DFT results

CaCuSi2 (space group P2_1/m) was studied in r²SCAN, where its modulus of the copper nuclear quadrupole coupling e²Qq/h equals 13.5 MHz and its highest NQR transition frequency for Cu equals 7.38 MHz. layered perovskite K2NiF4 was studied in r2SCAN+U, where its modulus of the nickel nuclear quadrupole coupling e²Qq/h equals 8.17 MHz and its highest NQR transition frequency for Ni equals 4.09 MHz. Within r2SCAN+rVV10, Cs2ZnSiS4 (space group Fddd) is found to have a modulus of the zinc nuclear quadrupole coupling e²Qq/h of 5.61 MHz, a highest NQR transition frequency for Zn of 1.67 MHz, a principal EFG component V_zz at the Si site of -0.044 ×10²¹ V/m², an EFG asymmetry parameter η at the Si site of 0.23, a principal EFG component V_zz at the S site of 9.11 ×10²¹ V/m² and an EFG asymmetry parameter η at the S site of 0.85. BaCo2Ge2 (space group Fddd) was studied in r²SCAN, where its modulus of the cobalt nuclear quadrupole coupling e²Qq/h equals 33.2 MHz, its highest NQR transition frequency for Co equals 6.51 MHz, its principal EFG component V_zz at the Ge site equals 10.8 ×10²¹ V/m², its EFG asymmetry parameter η at the Ge site equals 0.40, its modulus of the germanium nuclear quadrupole coupling e²Qq/h equals 51.4 MHz and its highest NQR transition frequency for Ge equals 8.46 MHz. Within r²SCAN, Sr2SmSbO6 (space group P21/c) is found to have a modulus of the antimony nuclear quadrupole coupling e²Qq/h of 13.5 MHz and a highest NQR transition frequency for Sb of 3.59 MHz. Within r²SCAN, Ca2CoIr2 (space group Immm) is found to have a modulus of the cobalt nuclear quadrupole coupling e²Qq/h of 16.5 MHz and a highest NQR transition frequency for Co of 3.38 MHz. Within r²SCAN, TaMnGe (space group Pnma) is found to have a modulus of the manganese nuclear quadrupole coupling e²Qq/h of 15.0 MHz, a highest NQR transition frequency for Mn of 4.13 MHz, a principal EFG component V_zz at the Ge site of -1.34 ×10²¹ V/m², an EFG asymmetry parameter η at the Ge site of 0.90, a modulus of the germanium nuclear quadrupole coupling e²Qq/h of 6.35 MHz and a highest NQR transition frequency for Ge of 0.984 MHz. MgAu2Ga (space group P6_3/mmc) was studied in r²SCAN, where its modulus of the gallium nuclear quadrupole coupling e²Qq/h equals 51.2 MHz and its highest NQR transition frequency for Ga equals 25.6 MHz. Within r2SCAN+U, La2MgMoO6 (space group P21/c) is found to have a modulus of the magnesium nuclear quadrupole coupling e²Qq/h of 3.33 MHz, a highest NQR transition frequency for Mg of 0.925 MHz, a principal EFG component V_zz at the Mo site of -11.8 ×10²¹ V/m², an EFG asymmetry parameter η at the Mo site of 0.16, a modulus of the molybdenum nuclear quadrupole coupling e²Qq/h of 6.27 MHz and a highest NQR transition frequency for Mo of 1.87 MHz. Within r2SCAN+U, MnNpBr6 (space group R-3) is found to have a modulus of the bromine nuclear quadrupole coupling e²Qq/h of 142 MHz and a highest NQR transition frequency for Br of 72.9 MHz. Within r²SCAN, TiMnCoGa (space group Pmmm) is found to have a modulus of the manganese nuclear quadrupole coupling e²Qq/h of 20.3 MHz, a highest NQR transition frequency for Mn of 5.76 MHz, a principal EFG component V_zz at the Co site of 3.44 ×10²¹ V/m², an EFG asymmetry parameter η at the Co site of 0.50, a modulus of the cobalt nuclear quadrupole coupling e²Qq/h of 35.0 MHz and a highest NQR transition frequency for Co of 7.30 MHz. Within r²SCAN, LaNi4Sb2 (space group P4_2/mnm) is found to have a modulus of the nickel nuclear quadrupole coupling e²Qq/h of 8.36 MHz, a highest NQR transition frequency for Ni of 4.30 MHz, a principal EFG component V_zz at the Sb site of -13.8 ×10²¹ V/m², an EFG asymmetry parameter η at the Sb site of 0.98, a modulus of the antimony nuclear quadrupole coupling e²Qq/h of 181 MHz and a highest NQR transition frequency for Sb of 48.0 MHz.